Simulation summary

## trigonal Cd2ZnSe3 [P3m1], -1% strain applied along the [0001] axis
HSE06 results
lowest q = 0 optical phonon frequency ν_opt (minus sign if imaginary): 24.10 cm^-1

## delafossite YCuO2 [R-3m], +2.4% biaxial strain in the (0001) plane
PBEsol results
lowest q = 0 optical phonon frequency ν_opt (minus sign if imaginary): 122.0 cm^-1
lattice thermal conductivity κ_⊥ (normal to c) at 300 K: 13.98 W/m-K

## tetragonal ScCsO2 [P4/nmm]
r²SCAN results
lowest q = 0 optical phonon frequency ν_opt (minus sign if imaginary): 62.24 cm^-1
average κ_L at 300 K: 4.574 W/m-K
lattice thermal conductivity κ_⊥ (normal to c) at 300 K: 6.022 W/m-K
isotopically pure lattice thermal conductivity κ_pure at 300 K, averaged over x, y and z: 4.583 W/m-K

## monoclinic PbSnSr2Si [Pm]
HSE06 results
lowest q = 0 optical phonon frequency ν_opt (minus sign if imaginary): 51.08 cm^-1

## orthorhombic MgSn3O4 [Amm2]
rVV10 results
lowest q = 0 optical phonon frequency ν_opt (minus sign if imaginary): 74.12 cm^-1

## monoclinic Rb4HCl2Br [P2/m], +1% strain applied along the [100] axis
HSE06 results
lowest q = 0 optical phonon frequency ν_opt (minus sign if imaginary): 35.62 cm^-1

## tetragonal AuIn3Sb4 [I-42m]
vdW-DF results
lowest q = 0 optical phonon frequency ν_opt (minus sign if imaginary): 32.23 cm^-1

## tetragonal Pt2FeMg [P4/mmm], +0.5% equibiaxial strain in (001)
r²SCAN results
lowest q = 0 optical phonon frequency ν_opt (minus sign if imaginary): 77.37 cm^-1

## beta1-trinickel silicide
HSE06 results
lowest q = 0 optical phonon frequency ν_opt (minus sign if imaginary): 207.4 cm^-1

## triclinic Ca2Li2BrCl5 [P1]
HSEsol results
lowest q = 0 optical phonon frequency ν_opt (minus sign if imaginary): 64.24 cm^-1

## tetragonal CrVMoTaC2 [P4mm], -2% strain applied along the [110] axis
r²SCAN results
lowest q = 0 optical phonon frequency ν_opt (minus sign if imaginary): 141.7 cm^-1

## Ga4AsBi3 [I-42m], on the lattice of Ga4AsSb3
SevenNet-0 (machine-learned potential) results
lowest q = 0 optical phonon frequency ν_opt (minus sign if imaginary): 42.44 cm^-1